| Formula | System | Functional | Remark | Result |
|---|---|---|---|---|
| bare θ-TaN(0001), ending in Ta | surface Ta atom (bonded to H and 3 N; level with the adsorbate-free surface's top heavy atom; one of 3 alike) beside reacted iPrOH (split into C3H7O (on Ta) and H (on Ta)), coverage 1.12 per nm² | RPBE ΔSCF on r2SCAN+rVV10 geometries | its lab check passed, but had no case like this; the surface is metastable, as it has a lower form; its calibration, in a metal, may not carry over; other products may be lower | core-level Ta 4f7/2 binding energy (from the Fermi level, calibrated to one measured line) 22.65 eV |
| clean Ta(110) | surface Ta atom (bonded to H and 10 Ta; level with the adsorbate-free surface's top heavy atom; one of 4 alike) beside reacted PH3 (split into P (on Ta) and 3 × H (on Ta)), adsorption density 0.81 nm⁻² | PBEsol ΔSCF on r2SCAN+rVV10 geometries | its lab check passed, but had no case like this; other products may be lower | core-level Ta 4f7/2 binding energy (from the Fermi level, calibrated to one measured line) 21.86 eV; core-level Ta 4f7/2 binding-energy shift (relative to the substrate's own line) 0.29 eV |